First-principles data

We ran DFT-HSE06 on Na2HgSnTe4 [I-42m] and found that its theoretical band gap Eg is 0.83 eV.